Computed values

LDA predicts that a freestanding sheet of F₄GeMg [P1, no. 1] (N = 2 layers) has an ionization potential (IP) of 6.93 eV.
r2SCAN predicts that a freestanding sheet of S₇Sn₄Te (remark: doubtful) has an ionization potential (IP) of 6.57 eV.
r2SCAN+D3(BJ) gives a Na₂O₄PTl(1 0 0) slab [I-42m, no. 121] (t_film = 5.6 Å) an ionization potential (IP) of 5.64 eV.
HISS gives a F₄MgMn(0 1 0) slab [C2/c, no. 15] (t_film = 10.8 Å) an ionization potential (IP) of 8.54 eV.
PBEsol gives a C₂ScSe₂Y₃(11-20) slab [P3m1, no. 156] (t_film = 9.1 Å) an ionization potential (IP) of 3.67 eV.
LDA gives an AlBiO₃(0 0 1) slab [Pcca, no. 54] (t_film = 19.6 Å) an ionization potential (IP) of 5.82 eV.
rev-vdW-DF2 predicts that a HgLiTe₂Tl(1 1 0) slab [C2/m, no. 12] (t_film = 8.6 Å) has an ionization potential (IP) of 4.92 eV.
PBEsol gives a CsI₅Rb₄(11-20) slab [R-3m, no. 166] (t_film = 10.4 Å) an ionization potential (IP) of 5.30 eV.
mBEEF predicts that a freestanding sheet of BiSb₅SeTe₈ [Cm, no. 8] (layer number N = 1) (remark: doubtful) has an ionization potential (IP) of 5.25 eV.
HSE06 gives a F₆PdSr(11-20) slab [R-3m, no. 166] (t_film = 3.6 Å) an ionization potential (IP) of 9.90 eV.
LDA predicts that a Cd₅S₄Se(1 0 0) slab [I-4, no. 82] (t_film = 4.6 Å) has an ionization potential (IP) of 6.03 eV.
HSE12+SOC gives a BiFO₃S(0 1 0) slab [P2₁/m, no. 11] (t_film = 14.2 Å) an ionization potential (IP) of 7.43 eV.
HSE06+D3 predicts that a sheet of PH4Br [P4/nmm] (1 layer) has an ionization potential (IP) of 7.12 eV.
mBEEF gives the (11-20) surface of SrMg2P2 [P-3m1] (12.8 Å film) an ionization potential (IP) of 4.67 eV.
rVV10 predicts that a (0001) thin film of Ba₂F₆Ni (film thickness ~9 Å, plane indexed on the ordered lattice, Ca replacing the outermost Ba atoms) has an ionization potential (IP) of 5.61 eV.
HSE06 predicts that an As₂In₅N₂P(1 0 0) slab [Imm2, no. 44] (t_film = 5.9 Å) has an ionization potential (IP) of 5.32 eV.